Calculated properties

crystal & symmetry & case & method & remark & result & experimental value \\
\hline
Al8 C3 N4 & R$\bar{3}$m, #166 & Sn atom occupying an Al lattice site (next to 1 C and 3 N), 1 of 24 replaced & r2SCAN & - & density of electronic states g(E) within roughly 0.4 eV on either side of the Fermi level 0.041 states/eV per atom & - \\
ordered Cd$_{0.875}$Zn$_{0.125}$Se$_{0.625}$Te$_{0.375}$ & P3m1, #156 & neutral missing Cd atom (site 5 of 7), 48-atom supercell, referenced to the pure elements & r2SCAN & - & E$_{form}$ 3.26 eV & - \\
Pd5 Sc4 Zr1 & P4/mmm, #123 & (101) surface, d$_{slab}$ = 9.5 Å & r2SCAN+SOC & - & work function 3.66 eV & - \\
TiSn3S6Se2 & R-3m & neutral Se-on-Sn antisite, 24-atom cell & r2SCAN & - & average outward movement of the atoms coordinating the defect site -0.043 Å; maximum host-atom displacement 0.076 Å & - \\
Ga7 P3 Sb4 & Cm, #8 & Cd atom occupying a Ga lattice site (site 1 of 7), 1 of 21 replaced & mBEEF & doubtful: it includes the strain energy of another functional's geometry & ΔE$_{sub}$ 0.73 eV & - \\
ordered IrRhZnAl$_{0.75}$In$_{0.25}$ & P$\bar{4}$2m, #111 & - & PBEsol & - & transverse wave speed c$_T$ in a polycrystalline solid 2.909 km/s; Θ$_D$ (elastic) 404.3 K & - \\
ordered CdS$_{0.25}$Te$_{0.75}$ & Pmn2$_1$, #31 & - & PET-OMat-S (machine-learned potential) & - & incompressibility 38 GPa & - \\
LaRhNiGa2 & P4/nmm & - & MACE-MPA-0 (machine-learned potential) & - & enthalpy of formation -0.72 eV/atom & - \\
Ag2 Al1 La8 & C2/m, #12 & (010) surface, d$_{slab}$ = 7.7 Å & HSE06 & doubtful: the cells may differ in a second way, such as a distortion that only some of them made, so their differences needn't come from the stated change & work function 2.95 eV & - \\
Cu2HgGeSTe3 & Cm & - & r2SCAN & - & enthalpy of formation -0.19 eV/atom & - \\
Nb$_2$GaC MAX phase & - & Mg atom occupying a Ga lattice site, 1 of 8 replaced & r2SCAN & - & ΔE$_{sub}$ 1.01 eV & - \\
Pt5 Rh6 Ta1 & Cmmm, #65 & - & r2SCAN & - & density of electronic states g(E) within roughly 0.4 eV on either side of the Fermi level 1.071 states/eV per atom & - \\
alpha-CV$_2$ & - & (110) surface, d$_{slab}$ = 10.6 Å & HSEsol & - & calculated VBM–CBM gap 0.00 eV & bulk VC0.5 (alloy, orthorhombic, Pbcn): band gap = 0 eV (a metal, no gap) \\
TiTa2WN4 & P3m1 & - & optB88-vdW & doubtful: it includes the strain energy of another functional's geometry & enthalpy of formation -1.22 eV/atom & - \\
ordered Cd$_{0.25}$Hg$_{0.75}$Se & Pmn2$_1$, #31 & Te atom occupying a Se lattice site (site 1 of 3), 1 of 16 replaced & MACE-MPA-0 (machine-learned potential) & - & ΔE$_{sub}$ 0.17 eV & - \\
Au1 Cu1 Sn2 & P1, #1 & neutral Sn antisite on the Cu site (site 1 of 3), calculated in a cell of 24 atoms & r2SCAN+D3(BJ) & - & density of electronic states g(E) within roughly 0.4 eV on either side of the Fermi level 0.367 states/eV per atom & - \\
NaH & Fm-3m & (001) surface, 14.3 Å film & r2SCAN & - & E$_{vac}$ − E$_{VBM}$ 4.43 eV & - \\
Cs2 Mn1 Sn1 Te4 & Fddd, #70 & (001) surface, d$_{slab}$ = 12.7 Å & PBEsol & - & calculated VBM–CBM gap 0.68 eV & - \\
Zr2FePd & P4/mmm & - & PBEsol & - & net magnetic moment μ 0.19 μ_B/atom & - \\
ordered In$_{0.8}$Al$_{0.2}$As & I$\bar{4}$, #82 & (100) surface, d$_{slab}$ = 4.7 Å & r2SCAN+rVV10 & - & calculated VBM–CBM gap 0.00 eV & - \\
Ni3Ti-type TiPd$_3$ & - & Mg atom occupying a Ti lattice site (site 2 of 2), 1 of 12 replaced & r2SCAN & - & density of electronic states g(E) within roughly 0.4 eV on either side of the Fermi level 0.243 states/eV per atom & - \\
Ag1 In1 Mg3 & Pm$\bar{3}$m, #221 & neutral missing Mg atom (14-fold site), 30-atom supercell, referenced to the pure elements & PBEsol & doubtful & E$_{form}$ 0.18 eV & - \\
Ca5 Mg4 Y1 & P4/mmm, #123 & (110) surface, d$_{slab}$ = 5.5 Å & PBEsol & - & surface energy σ 0.56 J/m^2 & - \\
Au3 Ga1 Sr2 & Pmm2, #25 & neutral missing Au atom (next to 3 Au), 24-atom supercell, referenced to the pure elements & r2SCAN & - & E$_{form}$ 1.19 eV & - \\